First-principles data

PBEsol predicts that ordered CsPbICl1.5Br0.5 (space group Amm2, orthorhombic) (remark: doubtful: the cell and its end members may not have kept one structure) has an enthalpy of mixing ΔH_mix from the Amm2 end members Cs2Pb2Cl5Br and Cs2Pb2I5Br of 6.627 meV per atom.